First-principles data

monoclinic (P21/c) Hf0.5Zr0.5O2, clamped to the polar phase's (011) plane at +3% biaxial strain, in its own lowest orientation, one quasi-random Hf16Zr16O64 cell by r2SCAN+rVV10 → average Born effective charge of Hf 5.20 e, average Born effective charge of Zr 5.27 e, average Born effective charge of O -2.62 e